Simulation summary

r²SCAN run on amorphous Ga-Zn mixed oxide with a molar Ga-to-Zn ratio of 1:1, O atom (bonded to 2 Ga and 1 Zn; 3.14 Å from the defect) at interstitial H (charge +1; as a hydroxyl; nearest metals Zn at 2.5 Å, Ga at 2.5 Å, Ga at 2.5 Å, Ga at 2.6 Å and Zn at 2.8 Å) (remark: such values missed their lab check; a learned potential made the glass; includes a lasting rearrangement of the glass) finished: quadrupole coupling C_Q of ¹⁷O = 5.10 MHz, field-gradient asymmetry η = 0.57
r2SCAN+rVV10//rev-vdW-DF2 run on the reaction Co(iPr-dad)* → Co(CH3CH(CH3)NCHCNCH(CH3)CH3)* + H* on Co/Si-terminated CoSi2(110), iPr-dad: 1,4-diisopropyl-1,4-diazabutadiene (remark: this method puts whole depositions too far uphill) finished: reaction energy (each species adsorbed separately) = 0.25 eV
PBEsol+SOC + Landauer transport run on O at the Σ5 (001) twist grain boundary in fcc Ir, substituting for Ir, 1.35 solute atoms per nm² (remark: the same calculation in r2SCAN missed its lab check on pure metals' clean boundaries; may not be converged) finished: specific resistance added to the clean boundary's = 0.069 fΩ m², specific resistance = 0.681 fΩ m², mean electron reflection probability = 56.7 %, Landauer conductance per area = 0.8325 ×10¹⁵ S/m²
HSE run on monoclinic zirconium dioxide [P21/c, no. 14], Si(Zr)-Hf(Zr) pair, charge -1, spin 1/2, about C1 symmetry, nucleus: Zr with 7 O at 2.03 to 2.31 Å, 2.93 Å from the atom with the most spin (remark: the isotropic part lacks core polarization) finished: axial ⁹¹Zr hyperfine coupling b (A∥ = a + 2b) = -0.63 MHz
DD-PBE0 on HSE06 geometries run on HfZrO4 [Pc], Y on Zr's site next to interstitial H, polar orthorhombic phase, Hf and Zr in alternate (001) planes, charge -1, spin 1/2, about C1 symmetry, nucleus: Zr with 7 O at 2.04 to 2.31 Å, 3.55 Å from the atom with the most spin (remark: this charge is never the stable one) finished: net spin on the atom (in its Voronoi cell) = 0.009 electrons
GGA-PBEsol run on cubic ruthenium aluminide (RuAl) [Pm-3m, no. 221], atomic site-swapping disorder, long-range order parameter 0.75, where 1 is ordered and 0 random, begun with parallel moments finished: root-mean-square displacement of the atoms from their lattice sites = 0.13 Å, largest principal strain against the perfect crystal at equal volume (in any cell, uncertain by up to 2 points) = 0.4 %
PBEsol on HSE06 geometries run on m-hafnia, Sn(Hf)-Ca(Hf) pair, charge -1, spin 1/2, about C1 symmetry (remark: this charge is never the stable one) finished: net spin on all the Ca atoms = 0.01 electrons, net spin on all the Hf atoms = -0.01 electrons, net spin on all the O atoms = 1.00 electrons, net spin on all the Sn atoms = -0.01 electrons
HISS run on quartz (silicon dioxide) [P3221, no. 154], F(i)-Al(Si) pair, net spin 1 μB at charge -1 and 0 μB at charge -2 (remark: it has rearranged away from the named sites; the pair isn't bound at some charges; this method missed its lab check) finished: transition level above valence band (-1/-2) = 4.16 eV, transition level below conduction band (-1/-2) = 4.82 eV
HSE06 on r2SCAN geometries run on amorphous In-Ga mixed oxide with a molar In-to-Ga ratio of 1:5, O atom (bonded to 1 In and 2 Ga; 2.92 Å from the defect) at an O vacancy holding one H (charge +1; as H on metal; the missing O was bonded to 3 Ga; nearest metals Ga at 1.8 Å, Ga at 2.0 Å, Ga at 2.1 Å, Ga at 3.1 Å and Ga at 3.6 Å) (remark: such values missed their lab check; a learned potential made the glass) finished: quadrupole coupling C_Q of ¹⁷O = 5.28 MHz
PBEsol on r2SCAN geometries run on hexagonal molybdenum phosphide (MoP) [P-6m2, no. 187], interstitial chromium (Cr(i)) diffusion (remark: not checked against measurements) finished: migration barrier (along [001]) = 1.09 eV, migration barrier (in all three dimensions) = 1.79 eV, solution energy at the highest saddle (against bulk Cr) = 5.88 eV
r²SCAN run on orthorhombic palladium monosilicide (PdSi) [Pnma, no. 62], cleavage along the (001) plane, MnP-type structure, axes b < a < c, cut between atomic planes 0.89 Å apart, with Si outermost on both sides finished: traction (at a rigid opening of 0.15 Å) = 13.5 GPa, traction (at a rigid opening of 0.3 Å) = 20.6 GPa, traction (at a rigid opening of 0.45 Å) = 23.6 GPa, traction (at a rigid opening of 0.55 Å) = 24.1 GPa, traction (at a rigid opening of 0.6 Å) = 23.9 GPa, traction (at a rigid opening of 0.8 Å) = 22.1 GPa
r2SCAN+rVV10 run on Ta3N5 in the amorphous state, reaction Ta-N + NH3 → Ta-NH2 + H-N of one molecule with one Ta-N bond, at one 2.04 Å bond picked as typical, with the attacked Ta bonded to 6 N, and the leaving N to 4 Ta at angles of 99°, 112° and 127° to the bond (remark: barely checked against measurements; a learned potential made the glass; other bonds change too; probably about 0.2 eV too low, to judge by coupled cluster on molecules; the search is unsure in glasses with a metal; the attacked bond doesn't fully break) finished: transition-state energy (relative to the free gas and the empty glass) = 2.79 eV
harmonic transition-state theory on RPBE//rev-vdW-DF2 run on reaction Ru(EtCp)2* → Ru(EtCp)* + (EtCp)* on Ru(10-15) precovered with 5.9 O per nm², 1.69 nm² cell (remark: the layer rearranges into a higher form than its reference, and a lower one may exist; the search may have missed a lower arrangement of the layer; may be too fast, as any rise to the separated fragments isn't counted) finished: log10 of the reaction probability per collision from the gas (300 °C, if the layer doesn't block it) = -15.3
r2SCAN+rVV10//rev-vdW-DF2 run on reaction SiH4* + Cl* → SiH3* + HCl* on Ru/Si-terminated CsCl-type RuSi(110) precovered with 7.2 Cl per nm², 0.97 nm² cell (remark: the same calculation in rev-vdW-DF2 missed its lab check on clean surfaces' barriers; the surface itself rearranges; the layer rearranges into a higher form than its reference, and a lower one may exist; it binds differently on the clean surface; the clean surface's value is doubtful) finished: energy of the transition state less that on the clean surface, both relative to the gas = 1.30 eV
r2SCAN+rVV10 on rev-vdW-DF2 geometries run on clean Ta(110) single-crystal surface, ordered monolayer of the carboxylic acid C12H25NO2 (R-COOH → RCOO* + ½ H2, R = 11-aminoundecyl), 5.21 molecules per nm², 2 per cell (remark: this kind of calculation missed its lab check; such changes were mostly too negative; a carboxylate has bent over, and binds through its carbon too) finished: change in work function on coating = -1.72 eV
r²SCAN run on magnesium interstitial in amorphous TiB2, relaxed from the largest voids, mean over sites (remark: a learned potential made the glass) finished: Bader charge of Mg (at the easiest hop's saddle) = 1.52 e, Bader volume of Mg (at the easiest hop's saddle) = 5.0 Å³, magnetic moment of Mg (at the easiest hop's saddle) = 0 μB, distance from Mg to its nearest atom (at the easiest hop's saddle) = 2.14 Å
r2SCAN ΔSCF on r2SCAN+rVV10 geometries run on adsorbate-free β-Si3N4(0001), C atom (in C5H7O2; bonded to 3 H and C; one of 2 alike) of reacted acetylacetone (enol) (split into C5H7O2 (on N and Si) and H (on N)), coverage 0.67 per nm² (remark: not checked against measurements; the surface is metastable, as it has a lower form; other products may be lower) finished: core-level C 1s binding-energy shift (relative to C bonded to 3 H and C in gaseous Hacac, a mean over 2 such atoms) = -0.96 eV, initial-state part of the C 1s shift (relative to C bonded to 3 H and C in gaseous Hacac, a mean over 2 such atoms) = 0.23 eV, final-state (screening) part of the C 1s shift (relative to C bonded to 3 H and C in gaseous Hacac, a mean over 2 such atoms) = -1.19 eV
r2SCAN+rVV10 run on uncovered (110) face of molybdenum, gain peak (mostly the C-O stretch of O bonded to C and two Mo; the higher in wavenumber of 2 such) in the infrared difference spectrum (after less before, reacting groups only, field normal to the surface, 20 cm-1 line width) of the step W(CO)6 → W(CO)5* + CO*, 1.1 nm² cell (remark: such values missed their lab check in r2SCAN+rVV10; the product may have lower forms) finished: harmonic wavenumber = 1371 cm-1
PBE0-D3(BJ) on r2SCAN+rVV10 geometries run on borophosphosilicate glass (BPSG) with 3 B and 2 P atoms per 14 Si atoms (Si28B6P4O75 cell), reaction P-O + HBr → P-Br + H-O of one molecule with one P-O bond, at one 1.58 Å bond picked for a low transition state and for a low product, with the attacked P bonded to 4 O, and the leaving O to 1 P and 1 Si at an angle of 137° to the bond (remark: the glass is a bond-switching model) finished: computed gap of the cell at Γ (before the molecule comes) = 7.73 eV, computed gap of the cell at Γ (with the molecule beside it, before it reacts) = 6.80 eV, computed gap of the cell at Γ (in the product) = 7.64 eV
r2SCAN+rVV10 run on a single Ta adatom on Al(111) under 1.5% of biaxial compression (remark: this method missed its lab check on metal adatoms) finished: adsorption energy from the free atom (negative if bound) = -4.343 eV
GGA-PBEsol run on Ni_Al substitutional defect at the coincidence interface between RhAl(110) and O-terminated SiO2(0001) (α-quartz), one solute atom per 1.25 nm², matched at 10:6 surface cells, rotated by 0°, SiO2 strained by 0.9% and -1.1% (remark: not checked against measurements; an idealized interface, with no sites tried inside the SiO2; the partner has distorted) finished: segregation energy from a substitutional site in bulk RhAl (negative if bound) (most stable site) = 0.67 eV
r2SCAN+rVV10 run on GaF3(01-12) (6-fold coordinated site), reaction Ga* + F* + H(Me2amd)(g) → Ga(Me2amd)* + HF(g) (Me2amd = N,N'-dimethylacetamidinate) at a top Ga atom (originally bonded to 6 F), 2.01 nm² cell (remark: not checked against measurements) finished: reaction energy of the ligand's uptake = -1.57 eV
HSE06 on r2SCAN geometries run on amorphous InGaZnO_x (In/Ga/Zn molar ratio 2/1/3), In atom (bonded to 6 O; 2.49 Å from the defect) at interstitial H (charge +1; as a hydroxyl; nearest metals Ga at 2.4 Å, In at 2.5 Å, Zn at 2.6 Å, Zn at 2.7 Å and In at 3.2 Å) (remark: such values missed their lab check, which had only other elements; a learned potential made the glass; includes a lasting rearrangement of the glass) finished: quadrupole coupling C_Q of ¹¹⁵In = 183 MHz
HSE06 ΔSCF run on Si4O5N2 on Si(001), Si atom (bonded to 2 O at 1.64 to 1.65 Å and 2 Si at 2.28 to 2.32 Å; bonded to the added O; 1.2 Å into the Si from the interface) at interstitial O (charge 0; 0.5 Å into the Si from the interface) in a stack (remark: atoms' shifts narrowly missed their lab check; one small model of the interface; the frozen core made Si's shifts 12% too large in test molecules) finished: core-level Si 2p binding-energy shift (relative to the mean line inside the Si without the defect) = 1.39 eV